Calculated properties

CdZn3O4 (space group P3m1); a fit to the RPA's screening (on r²SCAN's bands); range-separation parameter 1.35 Å⁻¹
barium lanthanum selenide (Ba₂La₂Se₅) (space group Cmce); a fit to the RPA's screening (on r²SCAN's bands); range-separation parameter 1.23 Å⁻¹
silver magnesium gallium telluride (AgMgGaTe₃) (space group Cm); a fit to the RPA's screening (on r²SCAN's bands); range-separation parameter 1.13 Å⁻¹
calcium gallium sulfide (Ca₂Ga₂S₅) (space group P3̄m1); a fit to the RPA's screening (on r²SCAN's bands); range-separation parameter 1.26 Å⁻¹
CdInAsS (space group R3m); a fit to the RPA's screening (on r²SCAN's bands); range-separation parameter 1.18 Å⁻¹
inverse spinel Zn₂SnO₄ (space group Imma); a fit to the RPA's screening (on r²SCAN's bands); range-separation parameter 1.42 Å⁻¹
HfOS (space group P2₁3); a fit to the RPA's screening (on r²SCAN's bands); range-separation parameter 1.41 Å⁻¹
monoclinic LiVO₃ (space group C2/c); a fit to the RPA's screening (on r²SCAN's bands); range-separation parameter 1.34 Å⁻¹
Be₂Si₂SbP₃ (space group C2); a fit to the RPA's screening (on r²SCAN's bands); range-separation parameter 1.26 Å⁻¹
MgAl₂SiN₄ (space group Pmn2₁); a fit to the RPA's screening (on r²SCAN's bands); range-separation parameter 1.39 Å⁻¹
Ag₂GeO₃ (space group P2₁2₁2₁); a fit to the RPA's screening (on r²SCAN's bands); range-separation parameter 1.35 Å⁻¹
MgZn4O5 (space group Cmc21); a fit to the RPA's screening (on r²SCAN's bands); range-separation parameter 1.37 Å⁻¹
Zr₃GeO₈ (space group I4̄2m); a fit to the RPA's screening (on r²SCAN's bands); range-separation parameter 1.49 Å⁻¹
Ag₂BeSiSe₄ (space group I4̄); a fit to the RPA's screening (on r²SCAN's bands); range-separation parameter 1.25 Å⁻¹
Cd₂B₂O₅ (space group P1̄); a fit to the RPA's screening (on r²SCAN's bands); range-separation parameter 1.42 Å⁻¹
B₁₅AsSe₁₆ (space group Cm); a fit to the RPA's screening (on r²SCAN's bands); range-separation parameter 1.28 Å⁻¹
zinc-blende ZnS (space group F-43m); a fit to the RPA's screening (on r²SCAN's bands); range-separation parameter 1.28 Å⁻¹
MgHgS2 (space group P-4m2); a fit to the RPA's screening (on r²SCAN's bands); range-separation parameter 1.20 Å⁻¹
CdZn3Se4 (space group I-42m); a fit to the RPA's screening (on r²SCAN's bands); range-separation parameter 1.21 Å⁻¹
Hf₃GeO₈ (space group I4̄2m); a fit to the RPA's screening (on r²SCAN's bands); range-separation parameter 1.51 Å⁻¹
Ag4HgSi2S7 (space group Cc); a fit to the RPA's screening (on r²SCAN's bands); range-separation parameter 1.26 Å⁻¹
InSb₃Se₆ (space group P2₁/m); a fit to the RPA's screening (on r²SCAN's bands); range-separation parameter 1.18 Å⁻¹
magnesium chromium oxide (MgCrO₄) (space group Cmcm); a fit to the RPA's screening (on r²SCAN's bands); range-separation parameter 1.38 Å⁻¹